Computed values

| compound | space group | case | functional | result |
|---|---|---|---|---|
| Mn3Al2B2 | Cmmm | - | PBEsol+DMFT | max. long-lived d moment (PM state) 1.691 μB; largest instantaneous d-shell magnetic moment 2.385 μB |
| Ba3V4O13 | C2/c | Br substituting for O (site 1 of 7), 1 in 26 | DFT (r2SCAN) | total magnetization of the cell 1 μB; largest local magnetic moment (spin contribution) 0.354 μB |
| In4CuPt2 | R-3m | silver atom occupying a platinum lattice site (AgPt), 1 in every 8 substituted | r²SCAN+SOC | ΔE_sub 1.43 eV |
| ZnCoMn2 | P4mm | - | MACE-MPA-0 (machine-learned potential) | polycrystalline shear modulus in the Voigt-Reuss-Hill approximation 60.31 GPa; E_VRH 151.8 GPa; single-crystal elastic constant C11 133.1 GPa; single-crystal elastic constant C12 89.10 GPa; single-crystal elastic constant C13 90.15 GPa; single-crystal elastic constant C33 136.2 GPa |
| AlAg4 (110) | I4/m | film 13.5 angstroms in thickness | DFT (r2SCAN) | theoretical bandgap energy 0.00 eV |
| Nb10Ta5ScC8 | P3m1 | middle pair | DFT (r2SCAN) | lattice parameter a 6.264 Å; lattice parameter c 19.95 Å; minimum Sc–Sc separation 5.011 Å |
| ZnBeGe2N4 | Ama2 | - | PBE0 | theoretical bandgap energy 3.81 eV |
| MgGa5 | R32 | neutral Ga vacancy (next to 10 Ga and 2 Mg), 24-atom cell | OFR2 | average DOS within approximately ±0.4 eV of the Fermi level 0.384 states/eV per atom |
| Zn4Pd2Ba3 | C2/m | nickel atom occupying a zinc lattice site (NiZn) (next to 1 Pd and 2 Zn), 1 in every 12 substituted | hybrid DFT (HSE06) | ΔE_sub 0.44 eV |
| Ta2Ti3ZrGe4 | Amm2 | - | DFT (r2SCAN) | average DOS within approximately ±0.4 eV of the Fermi level 0.464 states/eV per atom; polycrystalline shear modulus in the Voigt-Reuss-Hill approximation 95.25 GPa; E_VRH 238.4 GPa; ΔE_mix vs. P4/mbm Ti2TaGe2 and P4/mbm Zr2TaGe2 19.48 meV per atom; Poisson's ratio ν_H in the Hill approximation 0.251; longitudinal sound speed in the polycrystalline material 5.694 km s⁻¹ |
| Cu2Ag3Co | C2/m | - | DFT (PBEsol) | average DOS within approximately ±0.2 eV of the Fermi level 0.764 states/eV per atom; DOS spin polarization near E_F -61.52 %; largest local magnetic moment (spin contribution) 1.552 μB |
| PbSrTeO6 | P312 | neutral native tellurium interstitial (Te_i), 27-atom supercell | hybrid DFT (HSE06) | theoretical maximum gap around the Fermi energy 2.524 eV; theoretical occupied-unoccupied gap 2.524 eV |